Compound; System; Method; Remark; N 1s binding energy (referenced to the vacuum level, calibrated to one measured line) [eV]; ΔBE(N 1s) vs. the substrate peak [eV]
non-crystalline Si₃N₄ functionalized with NH₂ at 4.3 groups/nm² and NH at 4.3 groups/nm²; "surface N atom (bonded to H and 2 Si; donating an H bond to N; 2.2 Å below the surface's top heavy atom; one of 5 alike)"; PBEsol ΔSCF on r²SCAN+rVV10 geometries; "its lab check passed, but had no case like this; one small patch, and a learned potential made the glass; the surface is metastable, as it has a lower form"; 401.47; 0.30